Simulation summary

aqueous cleavage of the Si-O bond of Si(C(CH3)3)(CH3)2-OSiH3 (a cluster model of a silylated oxide or low-k film) by HF2⁻, 3 additional explicit water molecules, 1 M etchant, direct pathway without adduct formation / r²SCAN-D4/SMD//B3LYP-D4 (remark: this method missed its lab check; the change with temperature is unreliable) / log10 of the Eyring rate per bond in s⁻¹ (80 °C, 1 mol/L of etchant): -3.5
Mo [Im-3m], Cl-H pair (Cl on Mo's site and interstitial H), 108-site supercell, 3.29 Å apart, sharing 1 host neighbour, H beside 4 Mo / DFT (r2SCAN) / shortest H-Mo distance: 1.83 Å
gaseous Sb(OH)(OiPr)2, name: hydroxodiisopropoxoantimony / binary-encounter-Bethe (BEB) theory on Hartree-Fock orbitals with an ωB97M-V threshold (remark: not checked against measurements) / electron-impact ionization rate coefficient (Maxwellian electrons, kT = 2 eV): 3.2e-16 m³/s / electron-impact ionization rate coefficient (Maxwellian electrons, kT = 3 eV): 3.1e-15 m³/s / electron-impact ionization rate coefficient (Maxwellian electrons, kT = 5 eV): 2.4e-14 m³/s / electron-impact ionization rate coefficient (Maxwellian electrons, kT = 10 eV): 1.4e-13 m³/s
aqueous oxidation of the Si-Si bond of Si(OH)3-SiH2BH3⁻ (a cluster model of boron-doped silicon) by H2O2, etchant conc. 1 M, single-step oxidation, 3 added explicit H₂O / ωB97M-V/SMD//B3LYP-D4 (remark: this method missed its lab check) / gas-phase electronic part of the Gibbs energy barrier at 25 °C: -10.9 kJ/mol / continuum solvation part of the Gibbs energy barrier at 25 °C: 63.1 kJ/mol / zero-point part of the Gibbs energy barrier at 25 °C: 10.7 kJ/mol / thermal enthalpy part of the Gibbs energy barrier at 25 °C: -7.6 kJ/mol / entropic (-TΔS) part of the Gibbs energy barrier at 25 °C: 69.1 kJ/mol
ordered Mg0.5Zn0.5Se [P-4m2], oxygen interstitial, ordered structure, atoms exchanged with the bulk elements / rev-vdW-DF2 with HSE06 band edges (remark: a lower state may be missing; not checked against measurements) / formation energy with Fermi level in mid gap: -0.89 eV / most stable charge with Fermi level in mid gap: 0.00 e
CH2C(CH2)N on Hf/N-terminated HfN(100) / rev-vdW-DF2 / net Bader charge on the adsorbate: -1.74 e / work function change on adsorption (one adsorbate per 1.03 nm²): 0.67 eV / highest harmonic wavenumber of the adsorbate: 3000 cm-1
MgO [Fm-3m], nickel dopant on a magnesium site, charge -1, spin 1/2, about D2h symmetry, nucleus: Mg with 6 O at 1.99 to 2.12 Å, 4.23 Å from the atom with the most spin, mean of 2 alike / DD-PBE0 on HSE06 geometries / quadrupole coupling eQVzz/h of ²⁵Mg: -5.86 MHz / net spin on the atom (in its Voronoi cell): 0.001 electrons
monoclinic ZrO2, nitrogen dopant on an oxygen site, O site in a shell of 3 Zr, mean radius 2.09 Å, charge states +4 and +3 with net moments of 1 μB and 0 μB respectively, the +4 state being metastable / hybrid DFT (HSE06) (remark: it has rearranged away from the named sites; one charge is never the lowest (negative U); the spin is unsure; such values missed their lab check) / relaxation energy (charge +4, from the geometry of charge +3): 1.33 eV / Huang Rhys factor (charge +4, from the geometry of charge +3): 27 / effective phonon energy (charge +4, along the +4/+3 configuration coordinate): 45 meV / relaxation energy (charge +3, from the geometry of charge +4): 1.31 eV / Huang Rhys factor (charge +3, from the geometry of charge +4): 27 / effective phonon energy (charge +3, along the +4/+3 configuration coordinate): 42 meV
bare β-Si3N4(0001), C atom (bonded to 3 H and N; C-N 1.50 Å; one of 3 alike) of intact adsorbed Hf(NEtMe)4, coverage 0.67 per nm² / HSE06 ΔSCF on r²SCAN+rVV10 geometries (remark: its lab check passed, but had no case like this; the surface is metastable, as it has a lower form; partly dissociated, with a bond stretched by over 18%) / core-level C 1s binding energy (from the vacuum level of the adsorbate-free surface, calibrated to one measured line): 291.18 eV
the gas-phase dissociation Pt(C2Me2)(CO)2⁺ → Pt(CO)2⁺ + MeC≡CMe, C2Me2: 2-butyne / ωB97M-V//ωB97X-D3(BJ) (remark: not checked against measurements; far from the other functionals) / dissociation energy at 0 K: 1.96 eV
amorphous Al2O3/amorphous InGa3Zn2O8 heterostructure, added N atom (bonded to 3 Al at 1.84 to 1.96 Å; 5.2 Å into the amorphous Al2O3 from the interface) at an O vacancy with added N (charge 0; spin moment 1 μB; 5.2 Å into the amorphous Al2O3 from the interface) in a stack / hybrid DFT (HSE06) (remark: one small model of the interface; includes a wider rearrangement of the stack) / intrinsic-atomic-orbital (IAO) charge of N (ground state): -0.75 e
P-doped CdTe (F-43m, 9.0×10²⁰ cm⁻³, 6.25% of Te sites substituted), periodic doping, neutral charge state, lattice vectors held at pristine r2SCAN+rVV10 values, SOC off / LAK on r²SCAN geometries (remark: not checked against measurements) / dopant scattering potential for holes (rms matrix element times cell volume, between states 0.68 Å⁻¹ apart and 0.19 eV from the band edge): 57 eV Å³
amorphous In-Zn oxide (In:Zn = 1:2), O atom (bonded to 2 In and 2 Zn; 2.92 Å from the defect) at interstitial H (charge +1; as a hydroxyl; nearest metals Zn at 2.4 Å, Zn at 2.4 Å, Zn at 2.5 Å, Zn at 2.6 Å and In at 2.6 Å) / HSE06 on r²SCAN geometries (remark: such values missed their lab check; a learned potential made the glass; the sign means little, as η is near 1) / quadrupole coupling C_Q of ¹⁷O: -2.95 MHz
In-Zn-O in the amorphous phase (In:Zn at. ratio 1:5), O atom (bonded to 1 In and 3 Zn at 1.96 to 2.12 Å), pristine, quenched model 6 / LAK on r²SCAN geometries (remark: such values missed their lab check; a learned potential made the glass; the sign means little, as η is near 1) / quadrupole coupling C_Q of ¹⁷O: -1.04 MHz
one antimony atom adsorbed on a 1T-phase PtSe2 monolayer / HSE06//r²SCAN+rVV10 (remark: the same calculation in r2SCAN+rVV10 missed its lab check on barriers) / hopping diffusion barrier in the easiest direction: 0.899 eV
layered hexagonal (held flat) AlN with Li on 8.33% of the cation sites and V on 8.33% of the cation sites, stress-free, one quasi-random Al40Li4V4N48 cell / DFT (r2SCAN) (remark: not checked against measurements) / lattice constant a: 3.301 Å / lattice constant c: 4.172 Å
GaAs(110) with all Ga on-top sites singly occupied by OH and all As on-top sites by H, band of the O-H stretch of hydrogen-bonded OH bonded to Ga (one mode per cell) at the reacting site after the step O-H* + MoO2Cl2 → O-MoO2Cl* + HCl, 1.4 nm² supercell / DFT (PBEsol) (remark: not checked against measurements; the product may have lower forms) / infrared intensity (per cell, field normal to the surface): 74 km/mol
gaseous Si(NSi2H6), name: (disilylamido)silicon / binary-encounter-Bethe (BEB) theory on G0W0 levels//ωB97X-D3(BJ) (remark: not checked against measurements) / electron energy at the peak of the ionization cross section: 60 eV
gas-phase protolysis Pt(MeCp)(CH3)I2 + HI → Pt(MeCp)I3 + CH4 / ωB97X-D3(BJ) / Pt-I distance (new bond in the first product): 2.58 Å / Pt-I Mayer bond order (new bond in the first product): 0.83 / Hirshfeld charge on the Pt in the first product: 0.37 e / H-C distance (new bond in the second product): 1.10 Å / H-C Mayer bond order (new bond in the second product): 1.00
the reaction CH2CF2* → CHCF2* + H* on Rh(100) / harmonic transition-state theory on rev-vdW-DF2 (remark: this method missed its lab check on barriers) / log10 of the forward rate constant in s⁻¹ (200 °C): 8.7 / log10 of the forward rate constant in s⁻¹ (300 °C): 9.4 / log10 of the forward rate constant in s⁻¹ (400 °C): 9.9 / log10 of the backward rate constant in s⁻¹ (300 °C, per site at unit coverages): 8.2 / log10 of the reaction probability per collision from the gas (300 °C): 0.0
amorphous In-Zn oxide (In:Zn = 2:1), In atom (with a share of the trapped electrons; neighbours O at 2.13, 2.13 and 2.33 Å; H at 2.24 Å; nearest metal In at 2.73 Å; 1.71 Å from the defect) at an O vacancy holding one H (charge -1; as H on metal; the missing O was bonded to 3 In; nearest metals In at 1.7 Å, In at 2.3 Å, In at 2.5 Å, In at 3.0 Å and In at 3.0 Å) / LAK ΔSCF on r²SCAN geometries (remark: not checked against measurements; a learned potential made the glass; the structure isn't a minimum in HSE06; it may ionize in a larger cell; metals trap two of the electrons, and in HSE06 such forms are almost never as stable as charge +1; without the cell's charged background, about 0.2 eV higher per unit of positive charge) / core-level In 3d binding-energy shift (relative to its element's mean in the defect-free film): -0.11 eV
amorphous In-Ga-Zn oxide (In:Ga:Zn = 4:1:1), O atom (bonded to 2 In and 1 Ga; to 3 In and 1 Ga without the defect; 3.32 Å from the defect) at interstitial H (charge -1; as a hydroxyl; nearest metals Ga at 2.5 Å, Ga at 2.5 Å, In at 2.6 Å, In at 2.7 Å and In at 2.8 Å) / DFT (r2SCAN) (remark: such values missed their lab check; a learned potential made the glass; the structure isn't a minimum in HSE06; metals trap two of the electrons, and in HSE06 such forms are almost never as stable as charge +1) / quadrupole coupling C_Q of ¹⁷O: 4.01 MHz / field-gradient asymmetry η: 0.78
Sr-doped polar orthorhombic Hf0.5Zr0.5O2 (Pca2₁) with Sr on 6.25% of cation sites and charge-compensating vacancies on 3.12% of O sites, (001) film, biaxial strain ε = 0%, one Hf15Zr15Sr2O62 quasirandom cell, lowest-lying unconstrained +P to −P path found, 32 f.u. / r²SCAN+rVV10 / volume per cation site (at the transition state): 33.86 Å³ / calculated band gap (at the transition state): 4.24 eV
short-circuited thin-film capacitor of (001)-oriented P4mm BaTiO3 contacted by the RuO2 planes of two SrRuO3(001) electrodes, 17 cation planes thick, ending in BaO, cubic perovskite SrRuO3 strained to fit the film, abrupt single-domain model, with La in place of all the outermost cations at its top interface, polarized away from the top interface, reached by spontaneous reversal from the opposite polarity / PBEsol on r²SCAN+rVV10 geometries (remark: not checked against measurements; sensitive to spin; a band edge is near the Fermi level in r2SCAN+rVV10, so carriers may spill into the film; sensitive to spin in the reference capacitor) / shift of the top interface's electron barrier from the stoichiometric interface's (with the stoichiometric capacitor polarized the opposite way): 0.09 eV
HfZrO4 [Pc], Y on Zr's site next to a vacancy of O, on the O site with 1 Hf + 2 Zr neighbours at a mean 2.11 Å, net spin 1 μB at charge -2 and 0 μB at charge -3 / HSE06 + one-dimensional multiphonon theory (remark: one charge is never the lowest (negative U); the pair isn't bound at some charges; such values missed their lab check badly, and real capture can be far faster) / direct multiphonon capture cross-section at 300 K (electron capture at charge -2): 1.5e-18 cm² / direct multiphonon capture cross-section at 150 K (electron capture at charge -2): 7.9e-20 cm² / direct multiphonon capture cross-section at 450 K (electron capture at charge -2): 5.9e-18 cm² / direct multiphonon capture coefficient at 300 K (electron capture at charge -2): 1.3e-11 cm³/s / activation energy of the capture cross-section near 300 K (electron capture at charge -2): 0.10 eV
dissociation of adsorbed SiH4 into adsorbed SiH3 and H on Cl-covered, Si-terminated tetragonal WSi2(112) (8.0 Cl nm⁻²), 1.24 nm² surface supercell / rev-vdW-DF2 (remark: the layer has a lower arrangement that the search missed; the surface itself rearranges; counts from the reactant's rearranged layer; may include a further rebuilding of the surface) / Si-H distance in the transition state (breaking bond): 1.93 Å / magnitude of the transition state's imaginary frequency (rigid slab): 1050 cm-1 / net Bader charge on the adsorbate in the transition state: -0.25 e / zero-point correction to the forward barrier: -0.05 eV
aminated monoclinic-phase HfO2(001) surface with 3.8 nm⁻² bridging NH2 plus 3.8 nm⁻² bridging OH, band of the wag of NH2 bonded to two Hf (mixed with the twist of NH2 bonded to two Hf; 3 modes per cell) at the reacting site before the step N-H* + HfCl4 → N-HfCl3* + HCl, 1.1 nm² supercell / r²SCAN+rVV10 (remark: such values missed their lab check in r2SCAN+rVV10) / harmonic wavenumber of the band's lowest mode: 724 cm-1 / harmonic wavenumber of the band's highest mode: 733 cm-1
gaseous HfCpBr2, name: dibromo(cyclopentadienyl)hafnium / G0W0@ωB97X-D3(BJ)//ωB97X-D3(BJ) (remark: not checked against measurements) / binding energy of occupied level 1 (counted from the highest, with levels of like energy grouped): 6.7 eV / binding energy of occupied level 2 (counted from the highest, with levels of like energy grouped): 9.6 eV / binding energy of occupied level 3 (counted from the highest, with levels of like energy grouped): 10.0 eV / binding energy of occupied level 4 (counted from the highest, with levels of like energy grouped): 10.7 eV / binding energy of occupied level 5 (counted from the highest, with levels of like energy grouped): 10.7 eV / binding energy of occupied level 6 (counted from the highest, with levels of like energy grouped): 11.0 eV
zinc-blende InP [F-43m], interstitial P, charge 0, Cs symmetry, atom: the defect's P, with 1 P and 3 In as neighbours / DFT (r2SCAN) / single-atom (Einstein) wavenumber (stiffest axis, with all other atoms held): 401 cm-1 / single-atom (Einstein) wavenumber (middle axis, with all other atoms held): 269 cm-1 / single-atom (Einstein) wavenumber (softest axis, with all other atoms held): 123 cm-1
a-InGaZnO (In:Ga:Zn = 1:3:2), O atom (bonded to 2 Ga and 2 Zn; to 1 Ga and 2 Zn without the defect; 2.85 Å from the defect) at an O vacancy holding one H (charge -1; as H on metal; the missing O was bonded to 2 Ga and 2 Zn; nearest metals Ga at 1.8 Å, Zn at 2.2 Å, Ga at 2.4 Å, Zn at 3.3 Å and Ga at 3.6 Å) / DFT (r2SCAN) (remark: not checked against measurements; a learned potential made the glass; metals trap two of the electrons, and in HSE06 such forms are almost never as stable as charge +1; without the cell's charged background, about 0.2 eV higher per unit of positive charge; with the core hole its sign may differ) / initial-state O 1s binding-energy shift (relative to its element's mean in the defect-free film): 0.38 eV / initial-state O 1s binding-energy shift (relative to the same atom without the defect): 0.09 eV
transition state of the gas-phase ligand metathesis of GaF3 with SiCl4 yielding GaClF2 and SiCl3F, on the singlet potential energy surface / ωB97X-D3(BJ) / magnitude of the imaginary frequency: 75 cm-1 / total Hirshfeld charge on the first reactant's atoms: -0.06 e
adsorbed SiH3Cl → adsorbed SiH2Cl + adsorbed H on Co/Si-terminated CoSi(100) bearing 2.6 acac ligands per nm², 1.56 nm² cell, acac: acetylacetonate / r²SCAN+rVV10//rev-vdW-DF2 (remark: the same calculation in rev-vdW-DF2 missed its lab check on clean surfaces' barriers; the barrier may be too high, as the path starts above the reactants' lowest state; the slab's lower magnetic state isn't used) / activation barrier from the adsorbed reactant: 0.39 eV / reverse activation barrier from the separately adsorbed products: 0.92 eV / energy of the transition state relative to the gas-phase reactant: -0.32 eV